Computed values

r2SCAN+rVV10 gives the reaction C6H18NSi2* + H2 → SiMe3(NHSiMe3) + H* at a full inhibitor layer of hexamethyldisilazane (bound by SiMe3(NHSiMe3) → Si2C6H18N* + ½ H2; 1.9 per nm²) on pristine Ru(0001) (in-plane cell area 1.57 nm²) a partial charge of the reacting C atom at the transition state from Bader analysis of -0.87 e.